{"compound": "InGaZnO₄", "space_group": "P2/m", "system": "W-O pair (W_In–Oᵢ), Ga and Zn ordered in rows, charge +3, on the In site with 6 O at 2.17 to 2.23 Å and the O site with 1 Ga at 1.94 Å and 3 In at 2.21 to 2.23 Å, atom: W with 7 O at 1.88 to 2.24 Å, part of the defect", "method": "r²SCAN ΔSCF", "remark": "such values missed their lab check, which had only other elements", "W 4f initial-state CLS vs. W_Ga (q = +3) [eV]": -0.08}